Computed values

hafnium oxide (HfO2) (space group Pca21, orthorhombic), scandium–nitrogen defect pair (Sc_Hf–N_O), S = 1/2 center of charge +1 and roughly C1 symmetry, on the O site coordinated by 3 Hf at 2.10 Å on average
functional: DD-PBE0 on HSE06 geometries
remark: the electron may be partly the host's own
sum of Hf atomic spin populations: 0.01 electrons
sum of N atomic spin populations: 0.77 electrons
sum of O atomic spin populations: 0.22 electrons
sum of Sc atomic spin populations: 0.00 electrons